PBEsol+SOC gives Mg2STe(11-20) surface (R3m, no. 160) (12.8 Å thick film) an EA of 3.45 eV.

HSE12 predicts that Nb2Te3(100) surface (C2/m, no. 12) (18.6 Å thick film) has a computed electronic band gap of 0.00 eV.

r²SCAN+SOC gives In substituting for Sc (next to 3 C) in Sc8C3O (R-3m) (1 in 16) a mean density of states in a window of roughly ±0.4 eV centred on EF of 0.625 states/eV per atom.

DFT-PBEsol gives As incorporated on the Ge sublattice (As_Ge) in Hf2PdGe2 (P4/mbm, no. 127) (1/12 substitution) a mean density of states in a window of roughly ±0.4 eV centred on EF of 0.402 states/eV per atom.

hybrid DFT (HSE06) predicts that Na substituting for Ca in CaCd2 (P63/mmc) (1 in 12) has a mean density of states in a window of roughly ±0.4 eV centred on EF of 0.381 states/eV per atom.

DFT (LDA) gives Rh2AuIn (P4/mmm, no. 123) (remark: doubtful: it includes the strain energy of another functional's geometry) a heat of formation of -0.12 eV/atom.

PBEsol+DMFT predicts that La2Pd2PAsO2 (P4mm) has a largest long-lived d-shell local moment in the paramagnetic state of 0.016 Bohr magnetons and a largest instantaneous d-shell magnetic moment of 0.805 Bohr magnetons.

DFT-PBEsol gives a neutral Al self-interstitial (Al_i) in YGa6AlN8 (P-42m, no. 111) (32-atom supercell, elemental reference states) an energy of formation of 3.89 eV.

DFT-PBEsol gives the neutral Ba vacancy (V_Ba) in BaMg2AgGa (I4mm, no. 107) (25-atom supercell, elemental reference states) an energy of formation of 2.86 eV.

DFT-PBEsol predicts that N incorporated on the O sublattice (N_O) (site 3 of 4) in ZnO (R3m, no. 160) (6.25% N substitution) has a computed largest eigenvalue gap in the neighborhood of the Fermi level of 0.505 eV and a computed energy gap between occupied and unoccupied states of 0.000 eV. In the lab, undoped ZnO (phase not stated) shows a band gap of 3.37 eV (direct, bulk, approximate).

DFT (LDA) predicts that BaSrCuGe (R3m) (remark: doubtful: it includes the strain energy of another functional's geometry) has a heat of formation of -0.35 eV/atom.

vdW-DF-cx gives vanadium incorporated on the Si sublattice in hexagonal WSi2 (1/18 substitution) (remark: doubtful: it includes the strain energy of another functional's geometry) a substitution energy E_sub of 0.85 eV.

hybrid DFT (HSE06) predicts that SrAuBi (F-43m, no. 216) has a mean density of states in a window of roughly ±0.4 eV centred on EF of 0.077 states/eV per atom.

DFT (LDA) predicts that RbScS2 (R-3m) has a computed electronic band gap of 1.46 eV.

TM gives the (100) surface of AuAg2In (I4/mmm) (6.1 Å film) (remark: doubtful: it includes the strain energy of another functional's geometry) an E_surf of 1.24 J m⁻².

DFT (r2SCAN) gives Sc incorporated on the Hf sublattice (Sc_Hf) (site 4 of 4) in Hf7TiC8 (C2/m, no. 12) (14.3% Sc substitution) a mean density of states in a window of roughly ±0.4 eV centred on EF of 0.195 states/eV per atom.